Computed values

r2SCAN+rVV10 gives the reaction GaCH3(g) + H* → GaH(CH3)* (insertion in a surface bond) at a surface N atom on H/GaN(000-1) (H adatoms at 0.75 per surface atom, 1.05 nm² cell) a product-state bond length of the newly formed Ga–N bond of 2.07 Å and a product-state bond length of the newly formed Ga–H bond of 1.57 Å.
r2SCAN+rVV10 predicts that the reaction Ga(CH3)3(g) → Ga(CH3)2* + CH3* (dissociative adsorption; Ga(CH3)2 goes to the N atom and CH3 to the Ga atom) at two bonded surface atoms (bare Ga and bare N) on In-substituted bare GaN(10-10) (single In, nearest same-type top-layer site not bonded to the reaction site) (1.32 nm² slab cell) has a product-state bond length of the newly formed Ga–N bond of 1.91 Å and a product-state bond length of the newly formed C–Ga bond of 1.98 Å.